We ran HSE on Al-site Si in ScInAlN3 (space group P2/m, no. 10) (substituted fraction x = 1/4) (remark: doubtful: it includes the strain energy of another functional's geometry) and found that its substitution energy is 2.36 eV.
We ran SevenNet-0 (machine-learned potential) on neutral Sc on the Ag site in ScAgTe2 (space group R3m, no. 160) (supercell size: 28 atoms, reference: pure elements) and found that its defect formation energy is -1.18 eV.
When the (110) surface of TiCoAgAl (space group P4mm) (4.0 Å film) is calculated with SOGGA (remark: doubtful: it includes the strain energy of another functional's geometry), the surface energy is 1.80 J/m2.
When a (11-20)-oriented ordered Mg0.8Cd0.2Te surface (space group R3m, no. 160) (9.1 Å thin film) is calculated with HSE, the surface energy is 0.32 J/m2.
When Fe-site Ni in hexagonal Fe3Ge (8.33% Ni-doped) is calculated with PBEsol+DMFT, the largest lasting moment of a d shell in the paramagnet is 1.711 μB and the largest instantaneous moment of a d shell is 2.295 μB.
We ran GGA-PBEsol on Mo-site As in barium molybdate(VI) (BaMoO4) (space group C2/c, no. 15) (substituted fraction x = 1/4) and found that its net spin moment of the cell is 1 μB and its largest spin moment on one atom is 0.176 μB.
We ran WC on neutral Li on the Te site in a sheet of Li2TeI6 (supercell size: 63 atoms, reference: pure elements) (remark: doubtful: it includes the strain energy of another functional's geometry) and found that its defect formation energy is 0.94 eV.
We ran HSE on a (010)-oriented TlCdBr3 surface (space group Pnma, no. 62) (6.1 Å thin film) and found that its theoretical band gap is 4.39 eV.
When the (100) surface of Sc2MoSi2 (space group P4/mbm) (6.7 Å film) is calculated with r2SCAN+SOC, the work function is 3.69 eV.
We ran r²SCAN on a neutral O vacancy (site 3 of 3) in B-Ta2O5 (space group C2/c) (28-atom cell) and found that its mean outward shift of the defect site's first shell of neighbours is -0.005 Å and its largest shift of a host atom is 0.127 Å.
We ran r²SCAN on a neutral missing Sn atom in La2PbSnO6 (space group R3, no. 146) (supercell of 40 atoms) and found that its mean outward shift of the defect site's first shell of neighbours is 0.344 Å and its largest shift of a host atom is 0.685 Å.
When a (0001)-oriented Ca3Sn surface (space group P63/mmc, no. 194) (11.1 Å thin film) is calculated with HSE (remark: doubtful: it includes the strain energy of another functional's geometry), the surface energy is 0.69 J/m2.
We ran mBEEF on the (11-20) surface of Ga3AlP3Sb (space group R3m) (6.0 Å film) and found that its electron affinity is 4.95 eV.
When a neutral missing Hf atom (12-fold site) in ordered Hf2.5Zr1.5N (space group C2/c, no. 15) (supercell of 40 atoms) is calculated with GGA-PBEsol, the density of states within about 0.4 eV of the Fermi level is 0.885 states/eV per atom.
When a (0001) surface slab of YbAl2Ge2 (slab thickness of about 14 Å) is calculated with GGA-PBEsol, the lattice constant a is 4.174 Å, the mean distance to the nearest neighbour is 2.575 Å and the height between the outermost atoms is 11.27 Å.
We ran vdW-DF3-opt2 on La8As3PS4 (space group R-3m, no. 166) and found that its density of states within about 0.4 eV of the Fermi level is 0.388 states/eV per atom.
When a neutral missing Hg atom in Cd2HgSe3 (space group P21, no. 4) (supercell size: 24 atoms, reference: pure elements) is calculated with MACE-MPA-0 (machine-learned potential), the defect formation energy is 1.42 eV.
When In3Se3S (space group R-3m, no. 166) is calculated with PET-MAD-S 1.6 (machine-learned potential), the transverse speed of sound in a polycrystal is 1.665 km/s and the elastic Debye temperature is 187.0 K.
We ran v2-sregTM on Sr6RhGa2 (space group P31m, no. 157) and found that its density of states within about 0.4 eV of the Fermi level is 0.756 states/eV per atom.
When Ta3WAl12 (space group Immm, no. 71) is calculated with r²SCAN, the volume is 15.4 Å³/atom.
We ran HSE on Si-site Mo in C40 chromium disilicide (space group P6222, no. 180) (substituted fraction x = 1/18) and found that its theoretical gap between filled and empty levels is 0.000 eV.
When Ba2BiI (space group R-3m, no. 166) is calculated with GGA-PBEsol, the lowest optical phonon at the zone centre (negative if imaginary) is 53.72 cm⁻¹.
When a (110)-oriented Cu2HgGeS2Se2 surface (space group Fmm2, no. 42) (8.4 Å thin film) is calculated with r²SCAN, the surface energy is 0.57 J/m2.
We ran PET-OMat-S (machine-learned potential) on YScPt2 (space group Fm-3m, no. 225) and found that its lowest optical phonon at the zone centre (negative if imaginary) is 42.99 cm⁻¹.
We ran r²SCAN on a (100)-oriented NaAg4Cl5 surface (space group I4/mmm, no. 139) (3.9 Å thin film) and found that its electron affinity is 3.76 eV.
We ran HSE06+D3(BJ) on 2H-tantalum disulphide (remark: doubtful: the cell's symmetry or starting geometry may have kept it from a lower structure) and found that its density of states within about 0.4 eV of the Fermi level is 0.535 states/eV per atom.
We ran PBEsol+DMFT on LaPtRhGe2 (space group P4/nmm, no. 129) and found that its largest lasting moment of a d shell in the paramagnet is 0.059 μB, its largest instantaneous moment of a d shell is 1.206 μB and its mass enhancement of the quasiparticles is 1.041.
When Cu2SnCl6 (space group R3, no. 146) is calculated with HISS, the mean electron mass is 0.65 m_e.
We ran r2SCAN-L on a sheet of Cu2TeCl6 and found that its ionization energy is 5.92 eV.
When Sr2AlGeAs (space group P21/m, no. 11) is calculated with OFR2 (remark: doubtful: the gap is so narrow that the bands may be inverted), the hole mass (harmonic mean over directions) is 0.198 m_e.
We ran r²SCAN on a neutral In vacancy (site 4 of 5) in In5AlN6 (space group P3m1) (36-atom cell) and found that its net spin moment of the cell is 3 μB and its largest spin moment on one atom is 0.582 μB.
When La substituting for Sr (14-fold site) in Sr5Bi3 (space group P63/mcm) (1 in 20) is calculated with r²SCAN (remark: doubtful: a missing or small moment may come from starting with too little spin, or none), the substitution energy is 0.36 eV.